hydrogen interstitial close to the amorphous ZrO$_2$/amorphous Al$_2$O$_3$ interface, distance to interface 1 = 2.8 Å, in a-ZrO$_2$, CN(O) = 1 at q = +1, CN(Zr) = 2 at q = -1 | HSE06 (remark: one site in one model; shallow levels aren't counted; its depth differs with its charge) | stable charge state at the VBM of amorphous ZrO$_2$: 1 e | equilibrium defect charge in the n-type limit, E$_F$ = E$_C$ of amorphous ZrO$_2$: -1 e
iPrOH adsorbed on bare Ru(0001), molecular adsorbate, areal density 0.99 nm⁻² | r2SCAN+rVV10 | length of the shortest adsorbate-to-surface O-Ru bond: 2.24 angstrom | largest change in C-O bond length on adsorption: 0.029 angstrom | largest change in C-C bond length on adsorption: -0.014 angstrom | largest change in C-H bond length on adsorption: 0.010 angstrom
2H-molybdenum diselenide, As interstitial defect (As$_{\mathrm{i}}$) | r2SCAN+rVV10 with HSE06 band edges (remark: a lower state may be missing; a charge may not be stable; a further charge may be stable) | highest stable charge q: 3 e
MoF$_5$* → MoF$_4$* + F* on Mo(110) precovered with 23.2 B/nm², periodic surface cell of 1.12 square nanometres | harmonic transition-state theory on RPBE//rev-vdW-DF2 (remark: a ligand has nearly left the adsorbed molecule; the saddle has no imaginary mode on a rigid slab) | base-10 logarithm of the forward reaction rate constant in s⁻¹ at 200 °C: 12.8 | base-10 logarithm of the forward reaction rate constant in s⁻¹ at 300 °C: 12.8 | base-10 logarithm of the forward reaction rate constant in s⁻¹ at 400 °C: 12.8
loss of one H atom from adsorbed CH$_3$CHCHC to the Rh(111) surface, leaving CH$_2$CHCHC* and H* | rev-vdW-DF2 (remark: not checked against measurements) | ΔE of reaction with adsorbates at infinite separation: -0.33 eV
alpha-cristobalite SiO$_2$ (101) surface carrying 4.9 × 10¹⁴ single silanols/cm², band of the O-H stretch of weakly hydrogen-bonded OH bonded to Si (2 modes per cell) at the reacting site before the step O-HfCl3* + H2O → O-HfCl2(OH)* + HCl (earlier: HfCl4 binds at O-H and loses Cl as HCl), slab model with a cell area of 1.6 nm² | rev-vdW-DF2 (remark: not checked against measurements) | per-cell infrared absorption intensity for light polarized normal to the surface: 75 km/mol
amorphous InGaZnO4 with 6.9 OH per nm², surface Zn atom (bonded to 4 O; 1.8 Å below the surface's top heavy atom; one of 2 alike) | HSE06 ΔSCF on r2SCAN+rVV10 geometries (remark: its lab check passed, but had no case like this; one small patch, and a learned potential made the glass; the surface is metastable, as it has a lower form) | binding energy offset of the zinc 2p3/2 photoemission peak from the substrate's own peak: 0.41 eV
polar orthorhombic (Pca21) ZrO2 with S on 3.12% of the anion sites, stress-free, Zr32O62S2 cell | LDA (remark: not checked against measurements) | direction-averaged optical permittivity: 5.78